Simulation summary

* famatinite-type Cu3SbSe4, Sb-site Pt (Pt_Sb), 1 out of 4: r²SCAN+D3(BJ) D(E) averaged from about 0.4 eV below to about 0.4 eV above EF 0.367 states/eV per atom
* Al5 W1 [P6_322, hexagonal], W-site Re (Re_W), with 12.5% rhenium: HSE06 D(E) averaged from about 0.4 eV below to about 0.4 eV above EF 0.166 states/eV per atom
* 1T-platinum disulfide, Pt-site Te (Te_Pt), 1 out of 9: RS-DDH computed largest Eg near the Fermi energy 0.301 eV, computed HOMO-LUMO gap 0.286 eV [lab value: undoped PtS2 (P-3m1): band gap 0.95 eV]
* Zr6GeBi2 [P-62m], (10-10) surface, 19.8 Å film: PBEsol D(E) averaged from about 0.2 eV below to about 0.2 eV above EF 0.694 states/eV per atom
* Cu2 Mg1 S1 Se3 Si1 [Cm, monoclinic]: PBEsol effective mass of electrons 0.14 m0
* Po1 Se3 [Im-3m, cubic]: RPA@r²SCAN enthalpy of mixing ΔH_mix with respect to pure Pm-3m polonium and Pm-3m selenium -21.85 meV per atom
* Hf3 In4(100) surface [P4/mbm, tetragonal], slab thickness = 15.2 Å: HSE06 D(E) averaged from about 0.2 eV below to about 0.2 eV above EF 0.723 states/eV per atom
* spinel Mg2VO4, vanadium-site Zr (Zr_V), 1 out of 4: PBEsol unit-cell edge length a 8.406 angstrom, ⟨dNN⟩ (dopant site, 4-fold coordination) 1.969 angstrom, relative change in volume per atom 2.862 %
* Ca2Au3Zn6 [P31m], neutral Au vacancy, 33-atom cell: optB88-vdW D(E) averaged from about 0.4 eV below to about 0.4 eV above EF 0.424 states/eV per atom
* Sc5Sn2Sb [I4/mcm]: BLYP (remark: doubtful: the average over energy may be far from the value at the Fermi level itself, and can even change the other way) D(E) averaged from about 0.4 eV below to about 0.4 eV above EF 1.193 states/eV per atom
* As5 B2 Ga2 In1 [R3m, rhombohedral], B-site Al (Al_B) (site 2 of 2), 1 out of 8: SOGGA (remark: doubtful: it includes the strain energy of another functional's geometry) substitution energy -1.7 eV
* Ga1 Nb1 Zr1(100) surface [I4/mmm, tetragonal], slab thickness = 9.6 Å: HSE12s WF 3.7 eV